Computed values

Calculations on rock-salt-structured MgO with Mg-site Be substitution (2 in 16 f.u.) (one quasi-random cell, (001) film at 0% biaxial strain, space group Cm, pseudocubic axes a ≤ b) with PBEsol (remark: the same calculation in PBEsol on the r2SCAN+rVV10 structure missed its lab check) yield an ε∞ along a of 3.20, an ε∞ (E ∥ b) of 3.22 and an ε∞ along c of 3.20.
With PBEsol, we obtain for anatase TiO₂ co-doped with 1 Mg and 2 Ta on Ti sites per 8 formula units (lowest-energy ordering found, mechanically free, monoclinic Cm, ideal anatase axes chosen so that a ≤ b) (remark: the same calculation in PBEsol on the r2SCAN+rVV10 structure missed its lab check) an ε∞ along a of 5.98, an ε∞ (E ∥ b) of 5.94 and an ε∞ along c of 5.41.
Calculations on (Sb + N)-doped rutile TiO₂ (8-f.u. cell, 2 Ti replaced with Sb, 2 O replaced with N) (lowest-energy configuration in the search, zero-stress geometry, symmetry Cm, a ≤ b along the parent rutile axes) with PBEsol (remark: the same calculation in PBEsol on the r2SCAN+rVV10 structure missed its lab check) yield an ε∞ along a of 6.95, an ε∞ (E ∥ b) of 6.95 and an ε∞ along c of 8.19.
Calculations on perovskite (CaTiO₃)_8 containing 2 substitutional Hf at Ti positions (one SQS supercell relaxed to zero stress, P21 symmetry, pseudocubic a ≤ b ≤ c) with PBEsol (remark: the same calculation in PBEsol on the r2SCAN+rVV10 structure missed its lab check) yield an ε∞ along a of 5.68, an ε∞ (E ∥ b) of 5.60 and an ε∞ along c of 5.48.
With LDA, we obtain for perovskite (SrTiO₃)_4 containing 3 substitutional Ba at Sr positions (lowest arrangement found, (110) film at 0% biaxial strain, space group Pm, pseudocubic axes a ≤ b) (remark: the same calculation in PBEsol on the r2SCAN+rVV10 structure missed its lab check; for one orientation of the dopants) an ε∞ along a of 6.28, an ε∞ (E ∥ b) of 6.28 and an ε∞ along c of 6.30.
With PBEsol on r2SCAN+rVV10 geometries, we obtain for perovskite (BaTiO₃)_8 containing 6 substitutional Ca at Ba positions (one special quasirandom structure relaxed to zero stress, space group P42mc, pseudocubic a ≤ b ≤ c) (remark: this method missed its lab check) an ε∞ along a of 6.13, an ε∞ (E ∥ b) of 6.13 and an ε∞ along c of 5.62.
Calculations on rs-MgO (I4/mmm film in (001) orientation, strained +1% along both in-plane directions, a ≤ b in the pseudocubic basis) with PBEsol on r2SCAN+rVV10 geometries (remark: this method missed its lab check) yield an ε∞ along a of 3.18, an ε∞ (E ∥ b) of 3.18 and an ε∞ along c of 3.14.
With PBEsol, we obtain for RP-phase Sr₃Ti₂O₇ ((001) film at +3% biaxial strain, space group Cmc21, the ideal Ruddlesden-Popper cell's axes a ≤ b) (remark: the same calculation in PBEsol on the r2SCAN+rVV10 structure missed its lab check) an ε∞ along a of 5.08, an ε∞ (E ∥ b) of 5.08 and an ε∞ along c of 5.12.
With PBEsol, we obtain for CaHfO₃ with the perovskite structure (P21/m film in (001) orientation, strained +3% along both in-plane directions, a ≤ b in the pseudocubic basis) (remark: the same calculation in PBEsol on the r2SCAN+rVV10 structure missed its lab check) an ε∞ along a of 4.47, an ε∞ (E ∥ b) of 4.43 and an ε∞ along c of 4.42.
Calculations on perovskite (SrTiO₃)_8 containing 4 substitutional Ca at Sr positions (one quasi-random cell, (001) film at -3% biaxial strain, space group P42mc, pseudocubic axes a ≤ b) with PBEsol (remark: the same calculation in PBEsol on the r2SCAN+rVV10 structure missed its lab check; for one orientation of the dopants) yield an ε∞ along a of 5.71, an ε∞ (E ∥ b) of 5.71 and an ε∞ along c of 4.97.
Calculations on SrTiO₃ with the perovskite structure ((110) film clamped to the lattice of LaNiO3, space group Imm2, pseudocubic axes a ≤ b) with PBEsol on r2SCAN+rVV10 geometries (remark: this method missed its lab check) yield an ε∞ along a of 6.33, an ε∞ (E ∥ b) of 6.33 and an ε∞ along c of 6.32.
Calculations on perovskite (BaTiO₃)_8 containing 1 substitutional Hf at Ti positions (sp. gr. R3m, zero applied stress, pseudo-cubic basis with c ≥ b ≥ a) with PBEsol (remark: the same calculation in PBEsol on the r2SCAN+rVV10 structure missed its lab check) yield an ε∞ along a of 5.74, an ε∞ (E ∥ b) of 5.74 and an ε∞ along c of 5.74.
With PBEsol on r2SCAN+rVV10 geometries, we obtain for RP-phase Ba₃Zr₂O₇ ((001) film at -2% biaxial strain, space group Ccce, the ideal Ruddlesden-Popper cell's axes a ≤ b) (remark: this method missed its lab check) an ε∞ along a of 4.70, an ε∞ (E ∥ b) of 4.70 and an ε∞ along c of 4.71.
Calculations on a (001) superlattice of perovskite SrTiO3 and BaZrO3 (3 and 1 cation planes in turn, stress-free, space group Pc, pseudocubic axes a ≤ b) with PBEsol on r2SCAN+rVV10 geometries (remark: this method missed its lab check) yield an ε∞ along a of 5.48, an ε∞ (E ∥ b) of 5.48 and an ε∞ along c of 5.74.
Calculations on rock-salt-structured MgO with Mg-site Be substitution (5 in 16 f.u.) (one SQS supercell relaxed to zero stress, P1 symmetry, pseudocubic a ≤ b ≤ c) with PBEsol on r2SCAN+rVV10 geometries (remark: this method missed its lab check) yield an ε∞ along a of 3.15, an ε∞ (E ∥ b) of 3.15 and an ε∞ along c of 3.16.
Calculations on a periodic anatase TiO₂/SiO₂ (001) heterostructure (alternating 2 and 2 cation layers, stress-free, space group P21/m, axes of the ideal anatase cell with a ≤ b) with PBEsol on r2SCAN+rVV10 geometries (remark: this method missed its lab check) yield an ε∞ along a of 5.09, an ε∞ (E ∥ b) of 4.91 and an ε∞ along c of 4.74.